When Y incorporated on the Hf sublattice (Y_Hf) (site 3 of 3) in Hf2TaNbC4 (space group C2/m, #12) (25% Y-doped) is calculated with r2SCAN+D3(BJ)+SOC, the N(E) within ~0.4 eV of E_F is 0.260 states/eV per atom.
When a sheet of WMoSe2Te2 (space group Cm) (2 layers) is calculated with DFT (LDA), the ionization potential is 5.13 eV.
When C incorporated on the N sublattice (C_N) in h-scandium mononitride (1/16 substitution) is calculated with DFT (r2SCAN), the substitution energy E_sub is 4.43 eV.
When HfZrS6 (space group Pm) is calculated with PBE+D3(BJ), the average interlayer distance d is 8.816 angstrom.
When a thin film exposing the (001) face of HfC (hafnium monocarbide) (thickness t ≈ 12 Å) is calculated with DFT (PBE), the work function Φ is 4.14 eV.
We ran PET-OMAD-S+D3(BJ) (machine-learned potential) on a two-dimensional (2D) nanosheet of gamma-gallium(II) selenide (space group R3m, #160) (4-layer slab) and found that its energy of cleavage is 0.51 J/m^2.
When NbMo2S6 (space group Cm) is calculated with optB88-vdW, the atomic volume is 18.6 A^3/atom.
We ran HSE06@PBE on MgZnO2 (11-20) (space group R3m, #160) (9.7 Å thick layer) and found that its calculated band-gap energy is 3.63 eV. Experimentally, Mg0.5Zn0.5O (alloy) has a band gap of 4.5 eV (film).